[rev-vdW-DF2//r²SCAN+rVV10] Ge(100) (2×1) surface with two H per dimer, one on each dimer atom, reaction Ge-H* + Ta(NMe2)5 → Ge-Ta(NMe2)4* + HNMe2 (ligand exchange on a hydrogen-ended surface), 1.28 nm² surface cell (remark: not checked against measurements): E_ads before reaction (negative = bound) = -0.73 eV, E_rxn (separated products vs. separated reactants) = -0.61 eV
[RPBE//r²SCAN+rVV10] α-AlF3(01-12) at its sixfold-coordinated site, ligand transfer F* + HI → I* + HF, which hands I to a top Al atom (originally bonded to 6 F), 1.92 nm² surface cell (remark: not checked against measurements): E_ads before reaction (negative = bound) = -0.12 eV, reaction energy at infinite separation of both reactants and products = 0.65 eV, energy change from the separated reactants to the products as adsorbed, desorption not included = -0.19 eV, product desorption energy = 0.84 eV
[RPBE//r²SCAN+rVV10] silicon (100) surface in the 2×1 reconstruction with one hydrogen atom at each end of every dimer, etch step (*Si)2(*SiH)SiI + HI(g) → (*Si)(*SiH)SiI2 + *SiH (HI breaking the Si-Si back bond), 1.18 nm² surface cell (remark: not checked against measurements): adsorption energy E_ads before reaction (negative = exothermic) = 0.05 eV, ΔE (separated reactants → product) = 1.55 eV, reaction energy from separated reactants to product at the most favorable site found = 0.73 eV
[rev-vdW-DF2//r²SCAN+rVV10] clean GaN(10-10), reaction NH2N(CH3)2(g) → NH2* + N(CH3)2* (dissociative adsorption; NH2 goes to the N atom and N(CH3)2 to the Ga atom) at two bonded surface atoms (bare Ga and bare N), 1.32 nm² cell (remark: not checked against measurements): E_ads before reaction (negative = bound) = -2.10 eV, reaction energy ΔE, separated reactants → product = -2.00 eV
[RPBE//r²SCAN+rVV10] GaF3(01-12) with one added GaF3 unit, ligand transfer F* + Si(CH3)4 → CH3* + SiF(CH3)3, which hands CH3 to the added Ga atom (originally bonded to 6 F), 2.01 nm² cell (remark: not checked against measurements): E_ads before reaction (negative = bound) = 0.15 eV, ΔE (separated reactants → separated products, most stable surface structure found) = -1.21 eV
[HSE06-D3(BJ)//r²SCAN+rVV10 with a ωB97M-V cluster correction] α-cristobalite SiO2(101) with 4.9 single silanols per nm², reaction O-SiH2Me* + NH3 → O-SiHMe(NH2)* + H2 (co-reactant's ligand exchange; following O-H* + SiH3Me → O-SiH2Me* + H2; the grafted Si is bonded to one O of the surface), 1.63 nm² cell (remark: not checked against measurements): adsorption energy E_ads of the reactant (negative = exothermic) = -0.69 eV, energy of reaction ΔEr (reactants and products both separated) = -0.86 eV, net energy change for adsorption plus surface reaction, starting from separated reactants and excluding product desorption = -0.93 eV, desorption energy of the gas-phase product = 0.06 eV
[RPBE//r²SCAN+rVV10] bare β-Si3N4(0001), reaction SiH(NMe2)3 → SiH(NMe2)2* + NMe2* (dissociative adsorption), 1.50 nm² supercell (remark: not checked against measurements): adsorption energy E_ads of the reactant (negative = exothermic) = -0.75 eV, product energy relative to the isolated reactants = -0.42 eV, reaction energy from the separated reactants to the product, at the best site found = -2.27 eV
[rev-vdW-DF2//r²SCAN+rVV10] Pt(111), with a quarter layer of O in fcc hollows (2×2), etch step *Pt + *OH + HCl(g) → *Pt-Cl + H2O(g) (HCl turning OH into H2O; once the site has reacted with 1 HCl), 1.07 nm² cell (remark: not checked against measurements; its electronic state is in doubt): E_ads before reaction (negative = bound) = -0.31 eV, reaction energy at infinite separation of both reactants and products = -0.97 eV, ΔE (separated reactants → separated products, best site) = -1.00 eV, energy change from the separated reactants to the products as adsorbed, desorption not included = -1.68 eV, product desorption energy = 0.71 eV
[ωB97M-V//r²SCAN+rVV10] five-coordinate site of ScF3(100), ligand transfer F* + SiCl4 → Cl* + SiFCl3, which hands Cl to a top Sc atom (originally bonded to 5 F), 1.62 nm² surface cell (remark: not checked against measurements): E_ads before reaction (negative = bound) = -0.67 eV, reaction energy at infinite separation of both reactants and products = -0.54 eV, energy change from the separated reactants to the products as adsorbed, desorption not included = -0.88 eV, product desorption energy = 0.34 eV
[r²SCAN+rVV10] β-ZrF4(100), ligand transfer F* + CH3COOH → CH3COO* + HF, which hands CH3COO to a top Zr atom (originally bonded to 6 F), 1.54 nm² cell (remark: not checked against measurements): E_ads before reaction (negative = bound) = -1.76 eV, energy change from the separated reactants to the products as adsorbed, desorption not included = -0.87 eV, ΔE (separated reactants → separated products, most stable surface structure found) = -0.70 eV
[r²SCAN+rVV10] AlN(10-10), with one OH on each top Al and one H on each top N, reaction O-H* + AlMe3 → O-AlMe2* + CH4 (first ligand exchange), 0.93 nm² cell (remark: not checked against measurements): adsorption energy E_ads of the reactant (negative = exothermic) = -1.48 eV, energy of reaction ΔEr (reactants and products both separated) = -2.93 eV, net energy change for adsorption plus surface reaction, starting from separated reactants and excluding product desorption = -3.07 eV, desorption energy of the gas-phase product = 0.14 eV
[ωB97M-V//r²SCAN+rVV10] BaF2(111), ligand transfer F* + Hacac → acac* + HF, which hands acac to a top Ba atom (originally bonded to 7 F), 1.48 nm² cell (remark: not checked against measurements): E_ads before reaction (negative = bound) = -0.88 eV, reaction energy at infinite separation of both reactants and products = 0.16 eV, energy change from the separated reactants to the products as adsorbed, desorption not included = -0.55 eV, product desorption energy = 0.71 eV
[RPBE//r²SCAN+rVV10] clean Rh(111), reaction RuO4 → RuO3* + O* (dissociative adsorption), 0.99 nm² surface cell (remark: not checked against measurements; its electronic state is in doubt; r2SCAN+rVV10's magnetism here may be an artefact): E_ads before reaction (negative = bound) = -1.64 eV, reaction energy ΔE, separated reactants → product = -1.79 eV, reaction energy at the most stable site found, from separated reactants to product = -2.20 eV
[r²SCAN+rVV10] OH-terminated amorphous InGaZnO4 (6.9 OH/nm²), reaction O-Hf(C5H5)(NMe2)2* + H2O → O-Hf(C5H5)(NMe2)(OH)* + HNMe2 (co-reactant's ligand exchange; following O-H* + HfCp(NMe2)3 → O-Hf(C5H5)(NMe2)2* + HNMe2; the grafted Hf is bonded to two O of the surface), 1.16 nm² surface cell (remark: not checked against measurements; one patch of a glass that a learned potential made): E_ads before reaction (negative = bound) = -0.99 eV, E_rxn (separated products vs. separated reactants) = 0.50 eV, ΔE_rxn from the separated reactants to the separated products, at the most favourable site found = -0.53 eV, E_rxn with the gaseous product still adsorbed, relative to the separated reactants = -1.32 eV, desorption energy of the gaseous product = 1.81 eV
[r²SCAN+rVV10] HfF4(100) facet, ligand transfer F* + Si(CH3)3(NMe2) → NMe2* + SiF(CH3)3, which hands NMe2 to a top Hf atom (originally bonded to 6 F), 1.52 nm² surface cell (remark: not checked against measurements): E_ads before reaction (negative = bound) = -1.85 eV, reaction energy at infinite separation of both reactants and products = -0.37 eV, energy change from the separated reactants to the products as adsorbed, desorption not included = -1.23 eV, product desorption energy = 0.85 eV
[rev-vdW-DF2//r²SCAN+rVV10] clean InSb(110), reaction AsH2C(CH3)3(g) → AsHC(CH3)3* + H* (dissociative adsorption; AsHC(CH3)3 goes to the In atom and H to the Sb atom) at two bonded surface atoms (bare In and bare Sb), 1.80 nm² cell (remark: not checked against measurements): E_ads before reaction (negative = bound) = -0.72 eV, reaction energy ΔE, separated reactants → product = -0.45 eV
[HSE06-D3(BJ)//r²SCAN+rVV10] hydroxylated (-111) surface of monoclinic ZrO2, bearing 4.5 bridging OH groups per square nanometre, reaction O-H* + TaCl5 → O-TaCl4* + HCl (first ligand exchange), 1.33 nm² surface cell (remark: not checked against measurements; a more strongly bound state lies off this path): E_ads before reaction (negative = bound) = -3.05 eV
[r²SCAN+rVV10] 2×1-reconstructed clean Si(001), reaction SnH4(g) → SnH3* + H* (dissociative adsorption) at neighbouring atoms of two dimers in one row (bare Ge and bare Ge), 2.36 nm² surface cell (remark: not checked against measurements): E_ads before reaction (negative = bound) = -0.73 eV
[RPBE//r²SCAN+rVV10] bare anatase TiO2(001), etch step COF2(g) → COF (on 1 O and 1 Ti) + F (on 1 Ti) (COF2 breaking its C-F bond), 1.28 nm² cell (remark: not checked against measurements; the adsorbed state is a chemically bound adduct; the path starts from an adduct; the surface is metastable, as it has a lower form): E_ads before reaction (negative = bound) = -1.54 eV
[r²SCAN+rVV10] clean InAs(001)(2×4)-β2, reaction SiH4(g) → SiH3* + H* (dissociative adsorption) at the two atoms of one dimer (bare As and bare As), top dimer, 2.96 nm² surface cell (remark: not checked against measurements): E_ads before reaction (negative = bound) = -0.33 eV, reaction energy ΔE, separated reactants → product = 0.20 eV
[RPBE//r²SCAN+rVV10] hydrogen-terminated 4H-SiC(0001) with one Si-H bond per top-layer Si atom, etch step (*C)3Si(OH) + H2O(g) → (*C)2Si(OH)2 + *CH (H2O breaking the Si-C back bond), 0.98 nm² surface cell (remark: not checked against measurements; on the hexagonally stacked one of this polytype's two terraces): adsorption energy E_ads before reaction (negative = exothermic) = -0.14 eV, ΔE (separated reactants → product) = 2.03 eV
[RPBE//r²SCAN+rVV10] MgO(100) clean surface, reaction H2S → SH* + H* (dissociative adsorption), 1.41 nm² surface cell (remark: not checked against measurements): E_ads before reaction (negative = bound) = 0.04 eV, reaction energy ΔE, separated reactants → product = -0.09 eV
[rev-vdW-DF2//r²SCAN+rVV10] hydroxylated α-Al2O3(0001), with 15.3 bridging OH per nm², reaction O-GaEt2* + H2O → O-GaEt(OH)* + C2H6 (co-reactant's ligand exchange; following O-H* + GaEt3 → O-GaEt2* + C2H6; the grafted Ga is bonded to one O and one OH of the surface), 1.37 nm² cell (remark: not checked against measurements; includes a rearrangement of the surface): adsorption energy E_ads of the reactant (negative = exothermic) = -0.64 eV
[rev-vdW-DF2//r²SCAN+rVV10] RuO2(110) clean surface, reaction MeOH → OMe* + H* (dissociative adsorption), 1.18 nm² surface cell (remark: not checked against measurements; its electronic state is in doubt; r2SCAN+rVV10's magnetism here may be an artefact): E_ads before reaction (negative = bound) = -1.53 eV, reaction energy ΔE, separated reactants → product = -1.67 eV